formula & space group & system & functional & remark & result & lab value \\
\hline
KCaI3 & P4/mbm & - & DFT (r2SCAN) & - & calculated band gap 4.30 eV & - \\
Al$_{5}$In$_{3}$P$_{2}$As$_{2}$Sb$_{4}$ & Cm & - & DFT (PBEsol) & - & lattice constant a 13.99 Å; lattice constant b 8.415 Å; lattice constant c 10.13 Å; density 4.529 g/cm³; mean distance to the nearest neighbour 2.518 Å; β of the conventional cell 133.6 ° & - \\
V$_{2}$FeAu & P4/mmm & at 16 GPa & DFT (PBEsol) & - & lattice constant a 3.061 Å; density 11.80 g/cm³; shortest distance from Fe to its first shell of neighbours 2.436 Å; change in volume -6.709 % & - \\
ordered Sn$_{0.5}$Ge$_{0.5}$Se & - & two-dimensional (2D) nanosheet, +1.2% in-plane biaxial strain & PW91 & doubtful & electron affinity 3.76 eV & - \\
spinel ZnNi$_{2}$O$_{4}$ & - & - & DFT (PBEsol) & - & volume 9.7 Å³ per atom & - \\
CdI2-type PtSe$_{2}$ & - & - & optB88-vdW & doubtful: it relaxed to a cell whose proportions differ from the given one's by over 8% & density of states within about 0.2 eV of the Fermi level 0.165 states/eV per atom & - \\
Ni$_{4}$N & P-43m & under biaxial strain of -1% in the (001) plane & DFT (PBEsol) & - & density of states within about 0.2 eV of the Fermi level 0.889 states/eV per atom; energy relative to the unstrained cell 0.135 meV/atom; mean in-plane stress, positive in tension -0.295 GPa & - \\
PbFCl-type ZrOS & - & under biaxial strain of -1.2% in the (110) plane & DFT (r2SCAN) & - & lattice constant a 3.595 Å; lattice constant c 6.300 Å; density 5.683 g/cm³; mean distance to the nearest neighbour 2.362 Å; shortest distance from S to its first shell of neighbours 2.718 Å; longest distance from S to its first shell of neighbours 3.034 Å & unstrained ZrOS (cubic, P213): density 4.87 g/cm³ \\
YNbFe$_{4}$ & F-43m & - & DFT (PBEsol) & - & density of states within about 0.2 eV of the Fermi level 0.845 states/eV per atom; spin polarisation near the Fermi level -17.80 %; largest spin moment on one atom 1.750 μB & - \\
TaWMo & P3m1 & - & PET-OMat-S (machine-learned potential) & - & volume 17.2 Å³ per atom & - \\
Ru4Co & P-3m1 & on the lattice of Ru4Ir & DFT (PBE) & - & density of states within about 0.2 eV of the Fermi level 0.998 states/eV per atom; spin polarisation near the Fermi level -12.24 %; largest spin moment on one atom 1.657 μB & - \\
Pb4SSeTe2 & P2/m, #10 & - & HSEsol & - & calculated smallest direct gap 0.952 eV & - \\
Pt$_{3}$Zn$_{3}$Sn$_{2}$ & P-6m2 & - & PET-OMat-S (machine-learned potential) & - & energy of formation -0.27 eV per atom & - \\
ScLuF$_{6}$ & P2/m & - & SevenNet-l3i5 (machine-learned potential) & - & bulk modulus 95 GPa & - \\
MoReSn$_{2}$S$_{8}$ & P3m1 & - & rev-vdW-DF2 & - & volume 20.1 Å³ per atom & - \\
NaScMn2O6 & I-42m & - & MACE-MPA-0 (machine-learned potential) & not the ground state & lowest optical phonon at the zone centre (negative if imaginary) -258.9 cm⁻¹ & - \\
LaPd$_{2}$Ge$_{2}$ & I4/mmm & -1.5% [001] uniaxial strain & DFT (r2SCAN) & - & volume 19.4 Å³ per atom & - \\
Mo$_{6}$C$_{5}$ & C2/m & - & DFT (PBEsol) & - & energy of formation -0.04 eV per atom & - \\
ordered Hf$_{0.75}$Ti$_{0.25}$W$_{2}$ & R3m & -0.8% [0001] uniaxial strain & DFT (PBE) & - & lattice constant a 5.375 Å; lattice constant c 26.07 Å; density 15.69 g/cm³; mean distance to the nearest neighbour 2.816 Å; shortest distance from W to its first shell of neighbours 2.658 Å; longest distance from W to its first shell of neighbours 2.691 Å & - \\
Sc$_{2}$Ge$_{2}$Se$_{5}$ & - & two-dimensional (2D) nanosheet, -1% in-plane biaxial strain & r²SCAN+rVV10 & - & calculated smallest direct gap 1.027 eV & - \\
Sr2ZrTiO6 & P4/mmm & on the lattice of Ba2ZrTiO6 & DFT-LDA & - & calculated band gap 1.58 eV & - \\
ZrTe$_{2}$ & - & two-dimensional (2D) nanosheet, at the lattice parameters of TiTe$_{2}$ & DFT-LDA & - & mean distance to the nearest neighbour 2.835 Å; height between the outermost atoms 3.824 Å; mean distance from the Zr site to its 6 nearest neighbours 2.835 Å & - \\
V$_{6}$PN$_{2}$ & P-31m & ordered P-31m structure with 67% unlike-atom pairs & DFT-LDA & - & density of states within about 0.4 eV of the Fermi level 0.730 states/eV per atom; energy relative to the P312 order -20.00 meV/atom & - \\
ordered PtS$_{0.75}$Se$_{1.25}$ & P3m1 & +1.5% [0001]/[1-100] shear strain & rev-vdW-DF2 & - & mean distance to the nearest neighbour 2.480 Å; shortest distance from Se to its first shell of neighbours 2.508 Å; longest distance from Se to its first shell of neighbours 2.526 Å & - \\
ScBi2FeO6 & R3 & +0.75% biaxial strain in the (0001) plane & DFT (PBEsol) & not the ground state & strain normal to the (0001) plane -0.616 % & - \\
Sc$_{2}$YN$_{3}$ & P-3m1 & - & DFT (PBE) & - & density of states within about 0.2 eV of the Fermi level 0.020 states/eV per atom & - \\
ordered PdGe$_{0.5}$Si$_{0.5}$ & Pmc2$_{1}$ & - & SevenNet-0 (machine-learned potential) & without LO-TO splitting & top optical phonon 304 cm⁻¹ & - \\
AlBN2 & C2/m & - & rev-vdW-DF2 & - & calculated smallest direct gap 2.972 eV & - \\
Sr$_{2}$HfFeO$_{6}$ & Fm-3m & ferromagnetic order & revPBE & - & largest spin moment on one atom 1.580 μB & - \\
GeSn2N4 & Pm & - & DFT (PBEsol) & - & density 5.865 g/cm³; mean distance to the nearest neighbour 1.937 Å; lattice constant a 8.294 Å; lattice constant b 3.309 Å; lattice constant c 8.567 Å; β of the conventional cell 118.2 ° & - \\
CaRuO$_{3}$ & I4/mcm & at the lattice parameters of SrRuO$_{3}$ & revPBE & - & net moment 0.38 μB per atom & - \\
Ti$_{2}$VMn$_{2}$Zn$_{3}$ & Amm2 & (001) in-plane biaxial strain of +3%, no out-of-plane cell relaxation & revPBE & doubtful & net moment 0.52 μB per atom & - \\